Formula & Symmetry & Case & Functional & Remark & Formation energy [eV] \\
\hline
GaAl$_{4}$B$_{3}$P$_{8}$ & Cm & neutral V$_{\mathrm{Al}}$ (site 3 of 3), 32-atom cell, chemical potentials of the pure elements & PBEsol & doubtful: the cell, or its vacuum, may be too small for this result & 2.37 \\
In5AlN3P3 & P3m1 & neutral In-on-P antisite (site 3 of 3), 36-atom cell, from the pure elements & SG4 & doubtful: it includes the strain energy of another functional's geometry & 3.43 \\
Ba$_{8}$Bi$_{5}$Se & I-4 & neutral V$_{\mathrm{Bi}}$ (site 1 of 2), 28-atom cell, chemical potentials of the pure elements & optB88-vdW & doubtful: it includes the strain energy of another functional's geometry & 1.65 \\
Nb$_{3}$VN$_{4}$ & P3m1 & neutral v$_{\mathrm{N}}$ (site 3 of 4), 32-atom cell, chemical potentials of the pure elements & HSE06 & doubtful: it includes the strain energy of another functional's geometry & 2.31 \\
Ca$_{2}$AgZn$_{4}$Ge$_{3}$ & P-4m2 & neutral V$_{\mathrm{Ca}}$, 30-atom cell, chemical potentials of the pure elements & PBEsol & - & 2.98 \\
Sr$_{2}$HgP$_{2}$ & Cmc2$_{1}$ & neutral V$_{\mathrm{Sr}}$ (5-fold site), 30-atom cell, chemical potentials of the pure elements & BEEF-vdW & doubtful: it includes the strain energy of another functional's geometry & 4.30 \\
ordered In$_{0.5}$Ga$_{0.5}$P$_{0.25}$Sb$_{0.75}$ & R-3m & neutral Ga$_{\mathrm{Sb}}$ (next to 6 Ga), 32-atom cell, chemical potentials of the pure elements & PBEsol & doubtful & 0.14 \\
Hf$_{3}$Rh$_{4}$In & R-3m & neutral V$_{\mathrm{Hf}}$ (14-fold site), 32-atom cell, chemical potentials of the pure elements & AM05 & doubtful: it includes the strain energy of another functional's geometry & 2.91 \\
Sc6As3SeS2 & C2/m & neutral Sc vacancy (next to 3 As, 2 S and 1 Se), 36-atom cell, from the pure elements & r²SCAN & - & 2.30 \\
ordered In$_{0.25}$Al$_{0.75}$As$_{0.25}$Sb$_{0.75}$ & Pm & neutral V$_{\mathrm{In}}$, 32-atom cell, chemical potentials of the pure elements & PET-OMat-S (machine-learned potential) & - & 2.08 \\
Ba3FeTa2O9 & P-3m1 & neutral O vacancy (next to 2 Ta), 30-atom cell, from the pure elements & r²SCAN & doubtful: the reference from which the result counts may be unsound & 6.56 \\
MnFe$_{5}$CoNi & Immm & neutral V$_{\mathrm{Ni}}$, 32-atom cell, chemical potentials of the pure elements & PBEsol & - & 1.74 \\
SnGeSi2O8 & P-4 & neutral Sn vacancy, 48-atom cell, from the pure elements & PET-OMat-S (machine-learned potential) & - & 9.12 \\
ordered Mg$_{0.4}$Hg$_{0.2}$Zn$_{0.4}$Se & Cm & neutral V$_{\mathrm{Zn}}$ (site 1 of 2), 30-atom cell, chemical potentials of the pure elements & SOGGA & doubtful: it includes the strain energy of another functional's geometry & 3.40 \\
Ga$_{6}$PAs$_{4}$Sb & Pmm2 & neutral V$_{\mathrm{Ga}}$ (site 4 of 6), 24-atom cell, chemical potentials of the pure elements & LDA & doubtful: it includes the strain energy of another functional's geometry & 3.17 \\
ordered Mg$_{0.4}$Cd$_{0.6}$S$_{0.6}$Te$_{0.4}$ & Cm & neutral H$_{\mathrm{i}}$, 30-atom cell, chemical potentials of the pure elements & HSE06 & doubtful: it includes the strain energy of another functional's geometry & 1.43 \\
Y$_{6}$PAs$_{5}$ & C2/m & neutral V$_{\mathrm{As}}$ (site 1 of 3), 36-atom cell, chemical potentials of the pure elements & PET-OMat-S (machine-learned potential) & - & 3.00 \\
Zr$_{2}$O & P312 & neutral V$_{\mathrm{O}}$ (site 3 of 5), 36-atom supercell, Zr-rich conditions & SevenNet-l3i5 (machine-learned potential) & - & -0.59 \\
Ba$_{2}$Au$_{3}$Si & Pmm2 & neutral V$_{\mathrm{Ba}}$ (next to 8 Au and 4 Si), 24-atom cell, chemical potentials of the pure elements & r²SCAN & - & 3.41 \\
ordered Na$_{0.5}$Li$_{0.5}$SnBr$_{3}$ & R3 & neutral V$_{\mathrm{Br}}$ (site 2 of 2), 30-atom cell, chemical potentials of the pure elements & r²SCAN & doubtful: it includes the strain energy of another functional's geometry & 2.90 \\
TiNbMo6 & P4/mmm & neutral Ti vacancy, 32-atom cell, from the pure elements & SevenNet-0 (machine-learned potential) & - & 3.14 \\
Nb$_{2}$VWC$_{3}$ & R3m & neutral v$_{\mathrm{C}}$ (site 3 of 3), 28-atom cell, chemical potentials of the pure elements & N12 & doubtful: it includes the strain energy of another functional's geometry & 2.69 \\
LaRh$_{2}$B$_{2}$N & I4/mmm & neutral V$_{\mathrm{La}}$, 30-atom cell, chemical potentials of the pure elements & PET-MAD-S 1.6 (machine-learned potential) & - & 4.21 \\
Ca$_{2}$Rh$_{3}$NiGa$_{4}$ & P-4m2 & neutral Ca$_{\mathrm{i}}$, 30-atom cell, chemical potentials of the pure elements & PBEsol & - & 2.71 \\
MnAu5Zn2 & Pbam & neutral Mn-on-Zn antisite, 32-atom cell, from the pure elements & HSE06 & doubtful: it includes the strain energy of another functional's geometry & -0.27 \\
SrZrGeO$_{5}$ & C2/c & neutral Li$_{\mathrm{i}}$, 32-atom cell, chemical potentials of the pure elements & PBEsol & - & 0.52 \\
Nb2Ir9Rh & P4/mmm & neutral Ir vacancy (site 4 of 4), 48-atom cell, from the pure elements & MACE-MPA-0 (machine-learned potential) & - & 2.28 \\
Ta$_{3}$Cu$_{2}$ & I4/mmm & neutral V$_{\mathrm{Ta}}$ (9-fold site), 25-atom supercell, Cu-rich conditions & PET-OMat-S (machine-learned potential) & - & 2.56 \\
MgPbSn2Te4 & P2/m & neutral Pb-on-Te antisite (next to 1 Mg, 2 Pb and 3 Sn), 32-atom cell, from the pure elements & PBEsol & - & 1.72 \\
wurtzite InN & - & neutral V$_{\mathrm{N}}$, 36-atom supercell, In-rich conditions & r²SCAN & - & 1.63 \\
CsCdN$_{3}$O$_{6}$ & R3 & neutral N$_{\mathrm{i}}$, 33-atom cell, chemical potentials of the pure elements & PBEsol & - & 2.30 \\
Ta$_{2}$Ru$_{3}$Co$_{3}$ & P4mm & neutral V$_{\mathrm{Ru}}$ (next to 4 Co, 4 Ru and 4 Ta), 32-atom cell, chemical potentials of the pure elements & r²SCAN & - & 2.41 \\